First-principles data

Mo6C5 in C2/m, no. 12, (110) facet, 8.8 Å film | DFT-LDA | density of states within about 0.2 eV of the Fermi level: 0.467 states/eV per atom
MoP in P-6m2, no. 187, (11-20) facet, 6.4 Å film | r2SCAN meta-GGA | density of states within about 0.2 eV of the Fermi level: 0.690 states/eV per atom